* otherwise H-passivated Si(001)-2×1 surface, reaction I* + H* → HI(g) (recombinative desorption) at the two atoms of one dimer (Ge-I and Ge-H), 2.36 nm² surface cell: r2SCAN+rVV10 TS distance between the I and H atoms that become bonded 1.69 Å, R(Ge-H) in the transition-state geometry, bond broken 3.70 Å, R(Ge-I) in the transition-state geometry, bond broken 3.76 Å, lower limit of the transition-state imaginary frequency 169 cm-1